First-principles data

[GGA-PBEsol] Al2FeIr2PdTi2 (P-4m2), +2% biaxial strain in the (001) plane: lowest zone-center optical phonon frequency (negative if imaginary) = 102.8 cm⁻¹
[rVV10] Hf2S2Se4Zr (C2/m), -3% biaxial strain in the (001) plane: lowest zone-center optical phonon frequency (negative if imaginary) = -34.02 cm⁻¹
[DFT-LDA] GeSbSe3 (R3m): lowest zone-center optical phonon frequency (negative if imaginary) = 58.04 cm⁻¹
[HSE06+D3(BJ)] ClH2Lu (R-3m), on the lattice of LuH2Br: lowest zone-center optical phonon frequency (negative if imaginary) = 50.40 cm⁻¹
[DFT-LDA] IInO6Ra (P312): lowest zone-center optical phonon frequency (negative if imaginary) = 83.87 cm⁻¹, mean clamped-ion dielectric constant = 3.489, static refractive index n(0) averaged over directions = 1.868
[GGA-PBEsol] ordered Hf0.5Zr0.5O2 (I-4m2), at 2.5 GPa: lowest zone-center optical phonon frequency (negative if imaginary) = 124.2 cm⁻¹, mean κ_lat (T = 300 K) = 12.81 W/(m K), κ_ph(300 K) perpendicular to the c axis = 16.12 W/(m K), c-axis lattice thermal conductivity at 300 K = 6.188 W/(m K), average κ_L at 300 K (isotopically pure) = 12.89 W/(m K)
[MACE-MPA-0+D3(BJ) (machine-learned potential)] ordered LuSBr0.5I0.5 (Pmm2): lowest zone-center optical phonon frequency (negative if imaginary) = 42.30 cm⁻¹
[SevenNet-l3i5 (machine-learned potential)] NSnY2 (R-3m): lowest zone-center optical phonon frequency (negative if imaginary) = 89.98 cm⁻¹
[HSE06 hybrid DFT] GaNb (Cmcm), -1.5% biaxial strain in the (010) plane: lowest zone-center optical phonon frequency (negative if imaginary) = 85.43 cm⁻¹
[PET-OMat-S (machine-learned potential)] AlFe4Pb2V (R-3m): lowest zone-center optical phonon frequency (negative if imaginary) = 66.69 cm⁻¹
[r2SCAN meta-GGA] CaGa3Mg (I-4m2), on the lattice of CaZnGa3: lowest zone-center optical phonon frequency (negative if imaginary) = 97.32 cm⁻¹
[HSE06 hybrid DFT] SnHfSi2O8 (Cmm2): lowest zone-center optical phonon frequency (negative if imaginary) = 97.64 cm⁻¹
[GGA-PBEsol] F4GeMg (Amm2): lowest zone-center optical phonon frequency (negative if imaginary) = -73.37 cm⁻¹, mean clamped-ion dielectric constant = 3.087, static refractive index n(0) averaged over directions = 1.757
[PET-OMat-S (machine-learned potential)] Ta4Cr3 (P6/mmm): lowest zone-center optical phonon frequency (negative if imaginary) = 99.06 cm⁻¹
[MACE-MPA-0 (machine-learned potential)] LaGaSe2 (P21), +2% biaxial strain in the (001) plane: lowest zone-center optical phonon frequency (negative if imaginary) = 50.26 cm⁻¹
[MACE-MPA-0 (machine-learned potential)] Co2PdSn4 (R-3m), +1.5% biaxial strain in the (0001) plane: lowest zone-center optical phonon frequency (negative if imaginary) = 76.55 cm⁻¹